Calculated properties

chalcopyrite magnesium germanium arsenide
functional: ensemble Monte Carlo (on r2SCAN's valleys corrected by HSE06)
electron ⟨v⟩ over the first 50 nm travelled at F = 100 kV/cm and T = 600 K: 0.40 10⁷ cm/s
drift velocity of electrons at 600 K in an electric field of 100 kV/cm: 0.21 10⁷ cm/s

AsKMg (P4/nmm)
functional: ensemble Monte Carlo (on r2SCAN's valleys corrected by HSE06)
electron ⟨v⟩ over the first 50 nm travelled at F = 100 kV/cm and T = 600 K: 1.46 10⁷ cm/s
drift velocity of electrons at 600 K in an electric field of 100 kV/cm: 0.72 10⁷ cm/s